Relaxed structures from a DFT study of an Al vacancy near the interface of SiO2 on the polar faces of Al0.25Ga0.75N

They can include metastable forms and reference structures, such as a clean host or a free molecule. Learned potentials proposed many of the starting structures, and made any amorphous part.

A periodic cell (Al19Ga59H6N75O73Si33, charge +1, net moment 4 μB), relaxed in r2SCAN:
265
Lattice="11.4786 0 0 -0.4415 11.4701 0 0.8757 -0.6175 24.9292" pbc="T T T"
N 2.286 8.848 0.44
N 8.499 7.186 0.495
N 5.508 8.271 0.547
N 6.459 4.657 0.565
N 3.036 5.632 0.59
N 4.622 11.082 0.558
N 9.403 4.16 0.651
N 0.14 6.448 0.686
N 1.019 3.379 0.845
N 10.754 9.57 0.842
N 7.813 10.349 0.832
N 1.878 0.417 0.856
N 10.378 1.134 0.916
N 7.236 1.877 0.853
N 4.134 2.699 0.926
Ga 10.296 7.724 1.241
Ga 4.049 9.345 1.225
Ga 6.797 0.069 1.344
Ga 3.737 0.854 1.3
Ga 11.152 4.697 1.329
Ga 8.066 5.434 1.265
Ga 1.887 7.063 1.265
Ga 7.277 8.55 1.318
Al 1.044 10.076 1.287
Ga 9.019 2.394 1.389
Ga 2.774 3.932 1.44
Al 9.498 10.869 1.445
Al 0.588 1.648 1.46
Ga 5.903 3.119 1.499
N 8.035 5.455 3.231
N 1.968 7.019 3.24
N 10.273 7.729 3.213
N 4.104 9.238 3.21
N 1.104 9.989 3.198
N 6.776 0.089 3.292
N 3.727 0.865 3.272
N 0.628 1.646 3.32
N 8.977 2.41 3.335
N 11.17 4.695 3.274
N 7.167 8.495 3.252
N 9.45 10.803 3.313
N 5.91 3.206 3.398
N 2.805 3.997 3.355
N 5.007 6.228 3.574
Ga 1.952 0.334 3.885
Ga 10.327 1.131 3.939
Ga 9.399 4.209 3.927
Al 6.357 4.945 3.949
Al 3.209 5.741 3.932
Ga 0.154 6.486 3.881
Ga 8.515 7.229 3.905
Al 5.438 8.048 3.887
Al 2.381 8.766 3.888
Ga 10.785 9.509 3.875
Ga 7.671 10.29 3.928
Ga 4.573 11.04 3.924
Ga 7.219 1.871 3.967
Ga 4.123 2.659 3.958
Ga 1.022 3.434 3.953
N 1.942 0.347 5.825
N 6.337 4.97 5.836
N 3.222 5.76 5.828
N 0.188 6.459 5.848
N 5.421 8.046 5.794
N 2.407 8.745 5.809
N 10.779 9.52 5.817
N 10.322 1.121 5.867
N 7.195 1.843 5.899
N 4.117 2.656 5.887
N 0.996 3.45 5.878
N 9.446 4.221 5.869
N 8.527 7.252 5.851
N 7.628 10.317 5.877
N 4.6 11.016 5.883
Al 1.923 6.996 6.439
Al 6.769 0.093 6.495
Ga 3.7 0.847 6.493
Ga 0.619 1.627 6.486
Ga 8.984 2.404 6.468
Ga 5.901 3.183 6.508
Ga 2.78 3.958 6.475
Al 11.187 4.704 6.464
Ga 8.093 5.471 6.536
Ga 5.013 6.254 6.511
Ga 10.308 7.753 6.473
Ga 7.187 8.516 6.517
Al 4.138 9.268 6.469
Ga 1.06 10.04 6.47
Ga 9.438 10.789 6.463
N 11.188 4.676 8.344
N 1.932 6.97 8.331
N 6.765 0.113 8.386
N 3.678 0.893 8.441
N 0.656 1.583 8.424
N 8.982 2.391 8.382
N 2.815 3.925 8.402
N 10.284 7.779 8.415
N 4.181 9.24 8.376
N 1.074 10.102 8.43
N 9.446 10.774 8.393
N 5.87 3.231 8.453
N 8.043 5.451 8.48
N 5.064 6.253 8.502
N 7.14 8.488 8.473
Ga 2.384 8.766 8.939
Ga 10.315 1.108 8.99
Ga 7.215 1.913 9.041
Al 4.121 2.681 8.959
Ga 9.424 4.17 9.035
Ga 3.276 5.693 9.047
Ga 0.124 6.47 8.961
Ga 7.666 10.291 9.019
Ga 4.566 11.051 9.046
Al 1.964 0.376 9.067
Ga 1.035 3.397 9.053
Al 6.325 4.957 9.147
Ga 8.524 7.248 9.121
Ga 10.786 9.546 9.095
Al 5.426 8.015 9.165
N 4.092 2.735 10.792
N 10.308 1.124 10.89
N 9.44 4.108 10.943
N 0.16 6.495 10.882
N 2.367 8.691 10.87
N 7.702 10.296 10.932
N 2.001 0.397 11.013
N 7.261 1.921 10.987
N 0.998 3.314 10.994
N 3.208 5.728 11.029
N 4.539 11.03 11.029
N 6.322 4.937 11.104
N 8.544 7.249 11.058
N 10.836 9.585 11.091
Al 1.88 6.959 11.217
N 5.349 8.084 11.153
Ga 6.801 0.117 11.537
Ga 3.815 1.011 11.538
Ga 11.204 4.677 11.538
Al 0.558 1.544 11.577
Al 9.028 2.373 11.573
Ga 5.826 3.088 11.593
Ga 1.188 10.06 11.603
Ga 9.441 10.837 11.562
Ga 2.754 3.897 11.669
Ga 8.167 5.413 11.676
Ga 7.224 8.545 11.699
Al 3.95 9.343 11.672
Ga 4.981 6.219 11.813
Ga 10.337 7.747 11.761
O 5.069 1.965 13.037
O 2.669 9.765 13.116
O 11.72 0.95 13.191
H 2.801 3.788 13.186
O 6.952 -0.063 13.306
O 9.316 2.13 13.263
O 11.4 5.142 13.275
H 10.542 7.859 13.275
O 8.703 5.26 13.388
O 7.533 8.912 13.466
O 4.994 6.026 13.635
O 9.096 11.033 13.744
Si 10.304 1.079 13.974
Si 7.51 10.406 14.053
Si 10.092 5.235 14.202
O 3.274 7.695 14.595
Si 5.205 2.266 14.65
Si 3.007 9.278 14.684
O 6.385 3.406 14.766
O 4.404 10.036 14.903
Si 4.14 6.358 14.963
O 3.731 2.715 15.144
O 10.154 3.992 15.227
O 10.107 6.546 15.19
O 2.996 5.232 15.25
O 10.63 1.451 15.51
O 5.609 1.011 15.571
O 6.929 10.473 15.574
O 1.153 3.235 15.686
Si 2.688 3.746 15.822
O 1.897 9.54 15.829
O 7.757 5.584 15.898
Si 5.379 10.909 15.855
Si 11.068 2.949 16.022
Si 7.121 4.069 16.064
O 5.04 6.597 16.333
Si 8.95 6.662 16.297
O 8.635 8.259 16.525
O 10.923 9.646 16.65
O 8.129 3.002 16.744
O 5.915 4.275 17.135
Si 0.969 9.383 17.166
O 4.884 10.551 17.344
O 2.975 3.773 17.392
Si 9.474 9.385 17.354
O 10.62 3.061 17.587
O 8.618 10.739 17.635
Si 5.583 5.772 17.659
O 9.465 6.177 17.758
O 1.076 7.922 17.911
Si 9.062 2.961 18.081
O 1.436 10.518 18.248
O 6.912 6.279 18.497
Si 3.129 4.607 18.742
O 4.38 5.641 18.723
Si 5.37 -0.468 18.893
O 8.877 1.584 18.885
Si 8.42 5.773 18.93
O 9.878 8.9 18.854
Si 8.47 0.033 18.961
O 1.822 5.531 18.979
O 4.476 0.879 19.099
O 8.565 4.159 19.073
O 6.894 -0.074 19.168
Si 1.379 7.057 19.273
Si 1.681 -0.38 19.765
O 3.395 3.433 19.811
O 4.45 9.715 19.782
O 2.084 1.176 19.95
Si 3.568 1.847 20.05
O 2.594 7.808 20.032
Si 9.948 9.832 20.189
O 11.191 10.854 20.201
O 8.896 6.478 20.307
O 11.574 6.88 20.272
O 8.652 10.775 20.274
Si 3.27 9.107 20.713
O 2.158 10.277 20.824
Si 10.186 7.117 21.051
O 10.032 8.707 21.33
O 4.315 1.871 21.485
O 5.76 -0.305 22.047
O 3.649 8.656 22.247
Si 5.232 1.118 22.545
O 10.135 6.46 22.577
O 6.183 8.629 23.052
O 8.825 4.078 23.247
O 5.394 4.172 23.193
O 1.552 7.316 23.235
O 6.457 1.884 23.29
O 11.527 4.243 23.261
O 2.775 4.725 23.293
O 10.206 1.893 23.373
O 7.432 6.229 23.411
O 1.565 0.9 23.486
Si 2.681 8.399 23.538
Ga 6.026 10.367 23.49
O 8.208 -0.574 23.552
Ga 7.076 3.629 23.568
O 4.732 6.6 23.569
O 8.738 8.33 23.576
O 10.357 10.345 23.589
O 4.144 0.637 23.726
Si 10.23 3.446 23.749
Ga 1.179 5.582 23.659
Si 8.985 6.75 23.679
O 1.984 9.873 23.66
Si 4.249 5.066 23.779
Si 6.197 7.24 23.771
Ga 11.304 0.583 23.861
Si 2.72 -0.049 24.022
Si 8.887 9.864 23.985
H 1.929 2.741 24.749
H 8.072 1.234 24.757
H 5.095 2.13 24.841
H 11.571 9.047 24.75

A periodic cell (Al19Ga59H6N75O73Si33, charge +1, net moment 2 μB), relaxed in r2SCAN:
265
Lattice="11.4786 0 0 -0.4415 11.4701 0 0.8757 -0.6175 24.9292" pbc="T T T"
N 5.47 4.692 0.312
N 4.153 5.009 0.268
N 8.512 7.205 0.497
N 2.305 8.863 0.456
N 4.629 11.041 0.577
N 9.452 4.173 0.7
N 0.187 6.448 0.706
N 5.493 8.095 0.72
N 1.863 0.394 0.848
N 7.239 1.961 0.822
N 1.11 3.411 0.831
N 10.753 9.578 0.834
N 10.397 1.165 0.916
N 7.816 10.377 0.85
N 4.125 2.471 0.971
Ga 10.295 7.75 1.233
Ga 6.789 0.111 1.314
Ga 8.263 5.514 1.324
Ga 1.77 7.255 1.344
Ga 7.203 8.569 1.331
Ga 4.153 9.29 1.258
Al 1.038 10.092 1.289
Ga 3.729 0.707 1.362
Al 0.624 1.668 1.445
Ga 9.024 2.397 1.407
Ga 5.846 3.136 1.427
Ga 2.922 3.887 1.363
Ga 11.238 4.689 1.36
Al 9.499 10.891 1.442
N 8.051 5.464 3.219
N 1.995 7.03 3.233
N 10.292 7.729 3.205
N 1.112 9.983 3.199
N 6.787 0.117 3.279
N 3.729 0.839 3.32
N 0.653 1.659 3.308
N 8.994 2.418 3.341
N 5.929 3.232 3.341
N 2.845 4.016 3.298
N 11.198 4.698 3.286
N 7.197 8.528 3.278
N 4.122 9.257 3.251
N 9.475 10.82 3.311
N 5.034 6.25 3.545
Ga 1.955 0.334 3.904
Ga 10.353 1.143 3.938
Ga 4.146 2.658 3.925
Ga 1.074 3.441 3.937
Ga 9.426 4.2 3.937
Al 6.349 4.964 3.921
Al 3.262 5.747 3.904
Ga 0.162 6.487 3.897
Ga 8.524 7.27 3.914
Al 5.459 8.048 3.872
Al 2.415 8.796 3.91
Ga 10.795 9.52 3.879
Ga 7.684 10.318 3.922
Ga 4.602 11.04 3.945
Ga 7.221 1.892 3.95
N 1.949 0.35 5.836
N 6.357 4.976 5.813
N 3.237 5.767 5.805
N 0.207 6.468 5.847
N 5.44 8.056 5.794
N 2.42 8.752 5.818
N 10.792 9.525 5.817
N 10.34 1.133 5.865
N 7.207 1.857 5.885
N 4.136 2.666 5.862
N 1.022 3.458 5.863
N 9.465 4.232 5.866
N 8.545 7.258 5.851
N 7.646 10.335 5.876
N 4.622 11.026 5.9
Al 1.946 6.999 6.438
Al 6.786 0.108 6.496
Ga 3.717 0.857 6.485
Ga 0.635 1.639 6.487
Ga 8.995 2.41 6.462
Ga 5.915 3.195 6.497
Ga 2.804 3.968 6.464
Al 11.21 4.708 6.459
Ga 8.103 5.477 6.531
Ga 5.032 6.264 6.492
Ga 10.323 7.761 6.479
Ga 7.198 8.532 6.511
Al 4.161 9.274 6.471
Ga 1.07 10.045 6.48
Ga 9.452 10.8 6.462
N 11.205 4.681 8.337
N 1.947 6.974 8.327
N 6.782 0.124 8.387
N 3.69 0.902 8.433
N 0.67 1.592 8.423
N 8.995 2.397 8.375
N 5.883 3.238 8.442
N 2.83 3.931 8.391
N 10.301 7.784 8.416
N 4.195 9.246 8.377
N 1.087 10.107 8.435
N 9.462 10.78 8.392
N 8.057 5.457 8.472
N 5.079 6.258 8.489
N 7.157 8.496 8.468
Ga 2.399 8.77 8.939
Ga 10.329 1.116 8.988
Ga 7.227 1.923 9.038
Al 4.135 2.688 8.952
Ga 9.439 4.176 9.028
Ga 3.294 5.699 9.04
Ga 0.14 6.475 8.961
Ga 7.681 10.298 9.016
Ga 4.579 11.06 9.041
Al 1.979 0.384 9.067
Ga 1.052 3.404 9.05
Al 6.337 4.963 9.137
Ga 8.537 7.254 9.117
Ga 10.799 9.552 9.1
Al 5.441 8.02 9.157
N 4.103 2.74 10.782
N 10.318 1.129 10.887
N 9.452 4.112 10.933
N 0.174 6.498 10.881
N 2.378 8.694 10.867
N 7.714 10.301 10.929
N 2.013 0.403 11.012
N 7.27 1.927 10.984
N 1.01 3.319 10.99
N 3.22 5.731 11.02
N 4.548 11.035 11.023
N 6.332 4.941 11.093
N 8.557 7.252 11.052
N 5.36 8.086 11.146
N 10.848 9.59 11.093
Al 1.894 6.963 11.215
Ga 6.81 0.121 11.53
Ga 3.827 1.019 11.542
Ga 11.214 4.68 11.535
Al 0.568 1.548 11.576
Al 9.037 2.379 11.569
Ga 5.833 3.092 11.586
Ga 1.201 10.066 11.608
Ga 9.452 10.842 11.562
Ga 2.767 3.902 11.661
Ga 8.176 5.415 11.665
Ga 7.235 8.547 11.691
Al 3.962 9.347 11.663
Ga 4.992 6.221 11.805
Ga 10.349 7.75 11.761
O 5.055 1.951 13.025
O 2.658 9.775 13.109
O 11.723 0.952 13.189
H 2.814 3.793 13.178
O 6.954 -0.063 13.299
O 9.319 2.13 13.258
O 11.393 5.138 13.274
H 10.553 7.859 13.275
O 8.695 5.246 13.378
O 7.538 8.911 13.459
O 4.994 6.011 13.625
O 9.098 11.032 13.736
Si 10.305 1.079 13.969
Si 7.511 10.405 14.045
Si 10.082 5.227 14.196
Si 5.186 2.248 14.641
O 3.257 7.677 14.551
Si 2.995 9.261 14.669
O 6.37 3.384 14.752
Si 4.126 6.347 14.943
O 4.401 10.004 14.887
O 3.714 2.702 15.135
O 10.139 3.987 15.224
O 2.983 5.22 15.23
O 10.087 6.54 15.181
O 10.621 1.445 15.508
O 5.584 0.988 15.556
O 6.923 10.466 15.563
O 1.137 3.229 15.675
Si 2.672 3.738 15.809
O 1.886 9.504 15.82
Si 5.368 10.888 15.839
O 7.733 5.572 15.877
Si 11.054 2.945 16.019
Si 7.099 4.059 16.049
O 5.013 6.594 16.318
Si 8.926 6.649 16.284
O 8.609 8.245 16.517
O 10.906 9.615 16.637
O 8.107 2.994 16.736
O 5.886 4.267 17.111
Si 0.951 9.343 17.153
Si 9.456 9.366 17.343
O 4.87 10.521 17.324
O 2.952 3.77 17.38
O 10.6 3.056 17.582
Si 5.556 5.763 17.642
O 8.609 10.727 17.622
O 9.438 6.155 17.743
O 1.05 7.881 17.898
Si 9.041 2.951 18.072
O 1.419 10.472 18.238
O 6.886 6.268 18.473
Si 3.109 4.593 18.737
O 4.354 5.632 18.708
O 9.854 8.88 18.845
Si 8.453 0.02 18.945
O 8.861 1.571 18.873
Si 8.39 5.759 18.915
Si 4.909 10.987 18.869
O 1.801 5.509 18.997
O 6.875 -0.082 19.139
O 4.453 0.863 19.058
O 8.539 4.145 19.067
Si 1.349 7.036 19.274
Si 1.658 -0.408 19.746
O 3.374 3.408 19.795
O 4.428 9.705 19.763
O 2.044 1.156 19.889
Si 3.531 1.817 20.009
O 2.558 7.804 20.026
Si 9.922 9.812 20.18
O 11.171 10.826 20.19
O 8.863 6.466 20.287
O 11.542 6.861 20.271
O 8.63 10.762 20.261
Si 3.253 9.098 20.699
O 2.146 10.276 20.817
Si 10.148 7.099 21.044
O 10.003 8.69 21.324
O 4.232 1.789 21.46
O 5.813 -0.318 22.028
O 3.65 8.646 22.227
Si 5.191 1.07 22.506
O 5.497 4.411 22.507
O 10.067 6.432 22.561
O 6.133 8.569 23.117
O 1.622 7.235 23.228
O 6.321 1.959 23.255
O 11.517 4.286 23.306
O 10.217 1.939 23.378
Ga 6.954 3.708 23.357
O 1.565 0.869 23.488
O 8.749 4.079 23.524
O 7.409 6.251 23.47
Si 2.714 8.357 23.528
Ga 6.005 10.304 23.489
O 8.174 -0.564 23.584
O 2.908 4.614 23.563
Si 4.46 4.966 23.578
O 8.753 8.349 23.595
O 10.333 10.375 23.59
O 4.135 0.54 23.682
Ga 1.308 5.51 23.686
O 4.691 6.568 23.722
Si 8.948 6.767 23.678
O 1.966 9.812 23.668
Si 10.23 3.475 23.808
Ga 11.297 0.604 23.859
Si 2.709 -0.102 24.012
Si 6.173 7.239 23.959
Si 8.869 9.883 24.006
H 8.103 1.295 24.726
H 1.997 2.776 24.735
H 11.573 9.063 24.743
H 5.094 1.887 24.887

A periodic cell (Al19Ga59H6N75O73Si33, charge +1, net moment 2 μB), relaxed in r2SCAN:
265
Lattice="11.4786 0 0 -0.4415 11.4701 0 0.8757 -0.6175 24.9292" pbc="T T T"
N 8.556 7.176 0.526
N 2.361 8.857 0.468
N 4.654 11.134 0.549
N 5.552 8.209 0.633
N 9.5 4.191 0.706
N 7.266 1.995 0.812
N 0.274 6.474 0.804
N 10.807 9.595 0.847
N 7.855 10.417 0.843
N 1.952 0.46 0.866
N 10.437 1.164 0.918
N 4.226 2.784 0.946
N 1.102 3.421 0.912
N 3.554 5.814 1.153
Ga 4.174 9.353 1.206
Ga 6.82 0.139 1.312
Ga 3.821 0.906 1.312
Ga 8.107 5.422 1.306
Ga 10.355 7.739 1.266
Ga 7.255 8.581 1.304
Al 1.111 10.105 1.286
Ga 9.07 2.416 1.403
Ga 11.234 4.732 1.42
Ga 1.996 7.134 1.418
Al 0.646 1.674 1.479
Ga 5.996 3.348 1.453
Ga 2.834 3.959 1.543
Al 9.539 10.894 1.454
N 4.835 5.789 1.834
N 4.884 6.176 3.218
N 10.285 7.757 3.235
N 4.104 9.271 3.217
N 1.122 10.021 3.207
N 6.792 0.13 3.271
N 3.752 0.898 3.283
N 0.641 1.662 3.338
N 8.996 2.433 3.34
N 11.182 4.718 3.343
N 8.034 5.488 3.263
N 7.172 8.517 3.257
N 9.467 10.824 3.32
N 5.93 3.253 3.369
N 2.799 3.998 3.442
N 1.95 7.066 3.364
Al 5.418 8.043 3.798
Ga 1.976 0.359 3.896
Al 6.332 4.986 3.933
Ga 0.143 6.521 3.941
Ga 8.522 7.278 3.911
Al 2.394 8.817 3.932
Ga 10.804 9.539 3.887
Ga 7.673 10.313 3.914
Ga 4.597 11.058 3.917
Ga 10.34 1.145 3.952
Ga 7.227 1.904 3.952
Ga 4.153 2.676 3.974
Ga 1.021 3.435 4.006
Ga 9.401 4.226 3.957
Al 3.165 5.756 3.994
N 5.409 8.027 5.728
N 1.952 0.369 5.836
N 6.32 5.007 5.81
N 2.41 8.774 5.843
N 10.787 9.54 5.829
N 10.326 1.138 5.879
N 7.197 1.87 5.888
N 4.133 2.673 5.901
N 0.994 3.463 5.921
N 9.441 4.239 5.891
N 3.226 5.779 5.86
N 0.182 6.477 5.895
N 8.53 7.273 5.857
N 7.627 10.337 5.87
N 4.613 11.031 5.88
Al 6.774 0.116 6.489
Ga 3.714 0.859 6.499
Ga 0.623 1.637 6.508
Ga 8.985 2.418 6.476
Ga 5.91 3.212 6.509
Ga 2.786 3.97 6.494
Al 11.183 4.721 6.493
Ga 8.081 5.494 6.533
Ga 5.011 6.275 6.527
Al 1.923 7.019 6.464
Ga 10.305 7.777 6.494
Ga 7.17 8.53 6.489
Al 4.155 9.275 6.453
Ga 1.064 10.066 6.489
Ga 9.436 10.803 6.465
N 6.768 0.131 8.383
N 3.681 0.905 8.447
N 0.657 1.593 8.442
N 8.982 2.403 8.39
N 2.817 3.935 8.417
N 11.186 4.69 8.369
N 1.931 6.984 8.352
N 10.282 7.796 8.432
N 4.191 9.249 8.366
N 1.075 10.119 8.446
N 9.446 10.787 8.397
N 5.875 3.249 8.453
N 8.038 5.464 8.478
N 5.065 6.266 8.508
N 7.134 8.501 8.455
Ga 2.392 8.783 8.939
Ga 10.314 1.119 8.998
Ga 7.215 1.927 9.044
Al 4.125 2.693 8.963
Ga 9.419 4.184 9.042
Ga 0.121 6.486 8.977
Ga 7.664 10.301 9.01
Ga 4.57 11.061 9.042
Al 1.969 0.39 9.081
Ga 1.035 3.409 9.066
Ga 3.277 5.705 9.057
Ga 8.517 7.263 9.118
Ga 10.786 9.561 9.106
Al 6.326 4.971 9.153
Al 5.428 8.029 9.165
N 4.094 2.744 10.794
N 10.306 1.134 10.898
N 9.436 4.117 10.948
N 0.16 6.506 10.898
N 2.37 8.705 10.868
N 7.7 10.303 10.926
N 2.003 0.409 11.026
N 7.259 1.929 10.991
N 0.998 3.325 11.006
N 3.208 5.738 11.037
N 4.538 11.037 11.026
N 6.32 4.946 11.107
N 8.541 7.256 11.055
N 10.836 9.595 11.101
Al 1.882 6.973 11.215
N 5.348 8.091 11.153
Ga 6.799 0.123 11.532
Ga 3.818 1.021 11.547
Ga 11.202 4.687 11.545
Al 0.557 1.554 11.586
Al 9.025 2.382 11.578
Ga 5.824 3.095 11.593
Ga 1.189 10.069 11.609
Ga 9.438 10.845 11.562
Ga 2.755 3.906 11.672
Ga 8.164 5.422 11.678
Ga 7.223 8.551 11.692
Al 3.951 9.351 11.67
Ga 4.981 6.227 11.816
Ga 10.332 7.757 11.769
O 5.056 1.949 13.033
O 2.655 9.761 13.116
O 11.717 0.964 13.201
H 2.81 3.793 13.188
O 6.947 -0.066 13.301
O 9.305 2.134 13.269
O 11.385 5.133 13.288
H 10.525 7.866 13.284
O 8.685 5.256 13.393
O 7.537 8.911 13.458
O 4.997 6.023 13.639
O 9.094 11.035 13.735
Si 10.296 1.083 13.975
Si 7.51 10.405 14.041
Si 10.074 5.227 14.208
Si 5.184 2.242 14.648
O 3.257 7.676 14.589
Si 2.99 9.259 14.678
O 6.363 3.382 14.769
O 4.394 10.008 14.892
Si 4.129 6.344 14.96
O 3.707 2.689 15.137
O 10.129 3.987 15.239
O 2.986 5.214 15.234
O 10.083 6.537 15.199
O 10.611 1.443 15.516
O 5.585 0.985 15.568
O 6.927 10.464 15.56
O 1.131 3.229 15.682
Si 2.669 3.731 15.806
O 1.868 9.51 15.815
Si 5.374 10.884 15.837
O 7.731 5.559 15.901
Si 11.048 2.942 16.025
Si 7.099 4.044 16.067
O 5.017 6.575 16.341
Si 8.922 6.638 16.301
O 8.592 8.23 16.533
O 10.886 9.608 16.644
O 8.107 2.977 16.749
O 5.895 4.25 17.14
Si 0.935 9.332 17.147
O 4.896 10.502 17.324
O 2.96 3.762 17.375
Si 9.436 9.356 17.354
O 10.6 3.048 17.593
O 8.583 10.713 17.637
Si 5.563 5.747 17.663
O 9.441 6.145 17.76
O 1.042 7.867 17.881
Si 9.043 2.936 18.083
O 1.408 10.449 18.24
O 6.891 6.249 18.506
Si 3.104 4.586 18.73
O 4.363 5.611 18.732
O 8.864 1.558 18.889
Si 8.402 5.744 18.934
O 9.835 8.866 18.852
Si 4.904 10.973 18.864
Si 8.439 0.01 18.962
O 4.427 0.843 19.025
O 1.799 5.505 18.98
O 8.538 4.127 19.084
O 6.858 -0.066 19.169
Si 1.352 7.033 19.261
Si 1.648 -0.438 19.748
O 3.355 3.392 19.786
O 4.426 9.693 19.755
O 2.013 1.134 19.864
Si 3.495 1.795 19.967
O 2.563 7.8 20.007
Si 9.908 9.792 20.19
O 11.164 10.798 20.2
O 8.884 6.425 20.319
O 11.55 6.864 20.261
O 8.618 10.747 20.273
Si 3.26 9.081 20.705
O 2.151 10.263 20.819
Si 10.171 7.082 21.061
O 9.992 8.67 21.33
O 4.195 1.76 21.42
O 5.7 -0.412 22.046
O 3.668 8.604 22.22
Si 5.199 1.047 22.419
O 10.141 6.432 22.583
O 6.524 1.924 22.778
O 6.22 8.576 22.98
Ga 7.219 3.504 23.186
O 11.657 4.302 23.346
O 1.68 7.24 23.272
O 10.324 1.957 23.372
O 8.878 4.07 23.447
O 7.511 6.251 23.44
O 1.641 0.896 23.486
Ga 6.047 10.282 23.471
O 8.207 -0.558 23.55
O 4.866 6.522 23.636
Si 2.77 8.373 23.563
O 8.825 8.36 23.629
O 10.375 10.397 23.561
O 4.222 0.724 23.736
Si 9.039 6.778 23.716
O 2.11 9.877 23.686
Si 10.372 3.482 23.836
Ga 1.428 5.528 23.82
Ga 11.379 0.603 23.868
O 3.068 4.629 23.876
Si 6.297 7.29 23.887
Si 2.811 -0.028 24.037
O 5.767 4.108 24.014
Si 8.916 9.908 24.002
Si 4.542 5.088 24.264
H 8.158 1.296 24.719
H 2.038 2.817 24.819
H 11.612 9.061 24.755
H 5.069 2.218 24.862
